Computed values

BaInGe<sub>2</sub>Se<sub>6</sub> in C2/c was studied in r2SCAN+rVV10, where its Ba 5d contribution to N(E<sub>F</sub>) in states per eV per Ba atom equals 0.060, its In 5s contribution to N(E<sub>F</sub>) in states per eV per In atom equals 0.23, its In 5p contribution to N(E<sub>F</sub>) in states per eV per In atom equals 0.023, its Ge 4s contribution to N(E<sub>F</sub>) in states per eV per Ge atom equals 0.19, its Ge 4p contribution to N(E<sub>F</sub>) in states per eV per Ge atom equals 0.13 and its Se 4p contribution to N(E<sub>F</sub>) in states per eV per Se atom equals 0.19. Ni<sub>7</sub>GaAs<sub>2</sub>Te<sub>2</sub> in I4/mmm was studied in r2SCAN, where its Ni 3d contribution to N(E<sub>F</sub>) in states per eV per Ni atom equals 0.30, its Ga 4s contribution to N(E<sub>F</sub>) in states per eV per Ga atom equals 0.030, its Ga 4p contribution to N(E<sub>F</sub>) in states per eV per Ga atom equals 0.11, its As 4s contribution to N(E<sub>F</sub>) in states per eV per As atom equals 0.013, its As 4p contribution to N(E<sub>F</sub>) in states per eV per As atom equals 0.26 and its Te 5s contribution to N(E<sub>F</sub>) in states per eV per Te atom equals 0.033. CaAuInAl in Cmc2<sub>1</sub> was studied in r2SCAN, where its Ca 3d contribution to N(E<sub>F</sub>) in states per eV per Ca atom equals 0.31, its Au 5d contribution to N(E<sub>F</sub>) in states per eV per Au atom equals 0.046, its In 5s contribution to N(E<sub>F</sub>) in states per eV per In atom equals 0.031, its In 5p contribution to N(E<sub>F</sub>) in states per eV per In atom equals 0.28 and its Al 3p contribution to N(E<sub>F</sub>) in states per eV per Al atom equals 0.26. La2Fe3IrGe4 in P-4m2 was studied in r2SCAN, where its La 5d contribution to N(E<sub>F</sub>) in states per eV per La atom equals 0.34, its La 4f contribution to N(E<sub>F</sub>) in states per eV per La atom equals 0.052, its Fe 3d contribution to N(E<sub>F</sub>) in states per eV per Fe atom equals 0.65, its Ir 5d contribution to N(E<sub>F</sub>) in states per eV per Ir atom equals 0.40, its Ge 4s contribution to N(E<sub>F</sub>) in states per eV per Ge atom equals 0.023 and its Ge 4p contribution to N(E<sub>F</sub>) in states per eV per Ge atom equals 0.11. Within r2SCAN, Ca<sub>2</sub>Ag<sub>3</sub>Au in Cm is found to have a Ca 3d contribution to N(E<sub>F</sub>) in states per eV per Ca atom of 0.32, an Ag 4d contribution to N(E<sub>F</sub>) in states per eV per Ag atom of 0.026 and an Au 5d contribution to N(E<sub>F</sub>) in states per eV per Au atom of 0.041. Within r2SCAN, Ni<sub>3</sub>RhSe<sub>6</sub> in R3 is found to have a Ni 3d contribution to N(E<sub>F</sub>) in states per eV per Ni atom of 0.38, a Rh 4d contribution to N(E<sub>F</sub>) in states per eV per Rh atom of 0.28 and a Se 4p contribution to N(E<sub>F</sub>) in states per eV per Se atom of 0.28. Y<sub>3</sub>Al in P6<sub>3</sub>/mmc was studied in r2SCAN, where its Y 4d contribution to N(E<sub>F</sub>) in states per eV per Y atom equals 1.01 and its Al 3p contribution to N(E<sub>F</sub>) in states per eV per Al atom equals 0.27. ZrTi<sub>3</sub>As<sub>2</sub>P<sub>2</sub> in P3m1 was studied in r2SCAN, where its Zr 4d contribution to N(E<sub>F</sub>) in states per eV per Zr atom equals 0.48, its Ti 3d contribution to N(E<sub>F</sub>) in states per eV per Ti atom equals 0.70, its As 4s contribution to N(E<sub>F</sub>) in states per eV per As atom equals 0.005, its As 4p contribution to N(E<sub>F</sub>) in states per eV per As atom equals 0.042 and its P 3p contribution to N(E<sub>F</sub>) in states per eV per P atom equals 0.028.